Co4PtNi2 (11-20) surface (R3m, No. 160), 5.1 Å film | EAM (force field) | surface formation energy 2.29 J/m²
ScIrAu2 (P4/mmm, No. 123), neutral Ir-on-Au antisite (IrAu), 32-atom cell | DFT-r2SCAN | DOS near EF (about ±0.4 eV) 0.272 states/eV per atom
VMoFe2 (110) surface (P4/mmm, No. 123), 3.9 Å film | SCAN+rVV10 (remark: doubtful) | net spin moment 0.53 μB/atom
clinopyroxene manganese metagermanate | HISS (remark: not the ground state) | calculated E_gap 3.44 eV
BaMgBi2O5 (Immm, No. 71) | DFT-r2SCAN | formation energy per atom -1.99 eV/atom
PdCo7Si2Ge2 (Pm, No. 6), neutral Co vacancy (VCo) (site 7 of 7), 24-atom cell, from the pure elements | DFT-HSE06 (remark: doubtful: it includes the strain energy of another functional's geometry) | formation enthalpy 1.16 eV
hcp silver | optB88-vdW | DOS near EF (about ±0.4 eV) 0.288 states/eV per atom
ordered InAs0.25Sb0.75 (I-42m, No. 121), neutral In-on-Sb antisite (InSb) (site 2 of 2), 32-atom cell, from the pure elements | PET-OMat-S+D3(BJ) (machine-learned potential) | formation enthalpy 1.27 eV